Simulation summary

a-Al$_2$O$_3$ with 7.2 F/nm², ligand transfer F* + AlH(CH3)2 → H* + AlF(CH3)2, which hands H to a top Al atom (originally bonded to 2 O and 2 F), 1.11 nm² slab cell / r²SCAN+rVV10 (remark: one patch of a glass that a learned potential made; the surface is metastable, as it has a lower form) / length of the H–Al bond formed in the reaction, in the product geometry: 1.56 angstrom